r²SCAN predicts that an In atom (bonded to 4 O; to 5 O without the defect; 3.62 Å from the defect) at an O vacancy holding one H (charge -1; as H on metal; the missing O was bonded to 2 In and 1 Zn; nearest metals In at 1.9 Å, Zn at 2.2 Å, In at 2.2 Å, Ga at 3.3 Å and Ga at 3.6 Å) in InGaZnO4 in the amorphous state (remark: not checked against measurements; a learned potential made the glass; it may ionize in a larger cell; metals trap two of the electrons, and in HSE06 such forms are almost never as stable as charge +1; includes a lasting rearrangement of the glass; without the cell's charged background, about 0.2 eV higher per unit of positive charge; with the core hole its sign may differ) has an initial-state In 1s binding-energy shift (relative to its element's mean in the defect-free film) of -0.09 eV and an initial-state In 1s binding-energy shift (relative to the same atom without the defect) of -0.16 eV.